compound  space group  case  theory  remark  result
Ga6AlAs6Sb  R3m  neutral Ga vacancy (site 6 of 6), 42-atom cell, from the pure elements  r2SCAN+D3(BJ)  -  E_form 2.5 eV
NpOS  #129  (100)-oriented surface, 3.7 Å film  r2SCAN  -  max. atomic spin moment ms 3.118 μ_B
scheelite-type IO4Rb  -  -  PBEsol  doubtful: two programs disagree under PBEsol  calculated band-gap energy 2.3 eV
C2PSbTi4  #187  -  optB86b-vdW  -  DOS within ~0.4 eV of EF 0.518 states/eV per atom